ReMoN [P63mc] | DFT-r2SCAN | magnetic moment: 0.00 μB per atom